Simulation summary

| Compound | Method | Remark | Result |
|---|---|---|---|
| hexagonal perovskite Ba5Ta4O15(0001) deposited on hexagonal WSe2(0001) | r2SCAN+rVV10 | - | ideal work of separation (W_sep) 0.385 J/m2; closest atomic contact across the interface 3.44 angstrom; interfacial dipole shift -0.547 eV |
| cubic TmMg(110) deposited on monoclinic Nb2O5(100) | r2SCAN+rVV10 | this method failed a lab check: work of separation | ideal work of separation (W_sep) 4.32 J/m2 |